Simulation summary

LDA gives RhNbBaO6 (P312, #149) a largest spin moment on one atom of 0.994 μB.
rev-vdW-DF2 gives Bi substituting for S (site 4 of 4) in WVS2Se2 (P1) (1 in 8) (remark: doubtful: the cells may differ in a second way, such as a distortion that only some of them made, so their differences needn't come from the stated change) a density of states within about 0.4 eV of the Fermi level of 0.547 states/eV per atom.
r²SCAN predicts that CoTi (Cmcm, #63) has a density of states within about 0.2 eV of the Fermi level of 0.457 states/eV per atom.
PBEsol predicts that the (0 1 0) facet of AgRb2Cl7 (C2/m, #12) (film thickness 13.7 Å) has a surface energy of 0.12 J/m2.
sX-LDA predicts that the (0 0 1) facet of cubic barium disilicide (film thickness 5.0 Å) (remark: doubtful: the k-mesh, or the interpolation on it, may be too coarse) has a work function of 3.22 eV.
HSE06 predicts that Pd5ZrCa4 (P4/mmm, #123) has a calculated band gap of 0.00 eV.
r²SCAN predicts that BaB2GeO6 (R-3, #148) has a calculated widest gap near the Fermi level of 4.968 eV and a calculated gap between filled and empty levels of 4.968 eV.
vdW-DF-C09 gives the (1 1 0) facet of TaTi8 (I4/mmm, #139) (film thickness 18.4 Å) a work function of 3.46 eV.
HSE06 predicts that Ir2NbTiCa (I-4m2, #119) has a density of states within about 0.4 eV of the Fermi level of 0.496 states/eV per atom.
PBEsol gives the (11-20) surface of Ni2AuSn4 (R-3m) (6.3 Å film) a surface energy of 0.97 J/m2.
r2SCAN+rVV10 gives α-titanium trichloride a largest spin moment on one atom of 0.891 μB.
r²SCAN gives the (110) surface of Mg3Au2In (Pmc21) (4.0 Å film) (remark: doubtful) a density of states within about 0.2 eV of the Fermi level of 0.464 states/eV per atom.
rVV10 predicts that antimony on the selenium site in Mo2SSeTe2 (P1, #1) (site fraction 1/6) has a substitution energy of 1.73 eV.
r²SCAN gives neutral indium on the niobium site in InNbO4 (indium niobate) (Pnc2, #30) (supercell of 24 atoms) a calculated widest gap near the Fermi level of 3.303 eV and a calculated gap between filled and empty levels of 0.228 eV.
r²SCAN gives vanadium on the tantalum site in In2TaTi3 (P4/mmm, #123) (site fraction 1/4) a density of states within about 0.4 eV of the Fermi level of 0.800 states/eV per atom.
PBEsol predicts that a neutral O vacancy (site 4 of 4) in Ag3MnP2O8 (P-1) (42-atom cell) has a net spin moment of the cell of 12 μB and a largest spin moment on one atom of 3.383 μB.
r²SCAN predicts that AuAgSb (F-43m) has a density of states within about 0.2 eV of the Fermi level of 0.335 states/eV per atom and a mean Fermi velocity of 9.779 10⁵ m/s.
SevenNet-0+D3(BJ) (machine-learned potential) gives neutral zirconium on the titanium site in Pt2TiZrSi2 (P-4m2, #115) (48-atom simulation cell, with respect to the elemental phases) a defect formation energy of -0.03 eV.
HSE06 predicts that iron on the nickel site in Al10NiMo (R-3, #148) (site fraction 1/4) has a density of states within about 0.4 eV of the Fermi level of 0.363 states/eV per atom.
HSE06 gives Rh2V (Pnma, #62) a density of states within about 0.4 eV of the Fermi level of 0.619 states/eV per atom.
PET-MAD-S 1.6 (machine-learned potential) gives TiIr2Al8 (Immm) an energy of formation of -0.65 eV/atom.
MS-B86bl predicts that the (1 0 0) facet of Ga3PtMg (I4mm, #107) (film thickness 3.8 Å) (remark: doubtful: it includes the strain energy of another functional's geometry) has a surface energy of 0.91 J/m2.
PBEsol+DMFT predicts that V2MgO4 (R3m, #160) has a largest lasting moment of a d shell in the paramagnet of 1.921 μB and a largest instantaneous moment of a d shell of 2.136 μB.
rVV10 gives Sb substituting for Te (next to 3 Al) in Ga3AlTeSe3 (P3m1) (1 in 6) a substitution energy of 1.38 eV.
r2SCAN+SOC predicts that the (0001) facet of In2Se (indium(I) selenide) (P63/mmc, #194) (film thickness 16.9 Å) has a work function of 3.47 eV.
r2SCAN+SOC gives lead on the indium site (site 4 of 4) in InAgAu (P3m1, #156) (site fraction 1/16) a density of states within about 0.4 eV of the Fermi level of 0.282 states/eV per atom.
r²SCAN predicts that Ga4In3As7 (R3, #146) has a calculated widest gap near the Fermi level of 0.496 eV and a calculated gap between filled and empty levels of 0.496 eV.
LDA gives a neutral missing aluminum atom (site 2 of 2) in ordered In0.25Al0.75N (Amm2, #38) (32-atom simulation cell, with respect to the elemental phases) (remark: doubtful: it includes the strain energy of another functional's geometry) a defect formation energy of 9.12 eV.
r2SCAN+D4 predicts that a neutral P vacancy (site 2 of 4) in Al2PAs (P3m1) (64-atom cell) (remark: doubtful: the moment doesn't fit the electron count, so bands are partly filled on this k-mesh) has a net spin moment of the cell of 0.778 μB and a largest spin moment on one atom of 0.078 μB.
PBEsol predicts that beryllium on the tin site in L12 SnPt3 (Pm-3m, #221) (site fraction 1/8) has a substitution energy of 0.52 eV.
r²SCAN predicts that Cu7Ag2 (I4/mmm, #139) has an energy of formation of 0.05 eV/atom.
r2SCAN+rVV10 gives the (11-20) facet of ZnCdBa2O2S2 (P3m1, #156) (film thickness 10.2 Å) an ionization energy of 4.62 eV.